Calculated properties

compound, space group, case, functional, remark, surface energy [J/m2], experiment
fluorite-type CoSi2(111) surface, Fm-3m, 15.5 Å thin film, GGA-PBE, -, 1.5, -
MoAs2(100) surface, C2/m, 7.9 Å thin film, GGA-PBEsol, -, 1.4, -
Cd3SSeTe(11-20) surface, P3m1, 8.8 Å thin film, PET-MAD-S 1.6+D3(BJ) (machine-learned potential), -, 0.4, -
HfTiSi2(010) surface, Pmc2_1, 15.4 Å thin film, RPBE, doubtful: it includes the strain energy of another functional's geometry, 2.3, -
Nb, Im-3m, "(110) surface, 14.0 Å film", EAM (force field), -, 2.0, "Nb (Im-3m): mean surface energy = 2.1 J/m² (high temperature, near melting point)"
In2GaAlN4, P3m1, "(11-20) surface, 6.7 Å film", LDA, doubtful: it includes the strain energy of another functional's geometry, 1.6, -
WMoSi4(100) surface, C2/m, 3.9 Å thin film, GGA-PBE, doubtful: it includes the strain energy of another functional's geometry, 2.3, -
HfPdBi(110) surface, I4mm, 14.3 Å thin film, WC, doubtful: it includes the strain energy of another functional's geometry, 1.2, -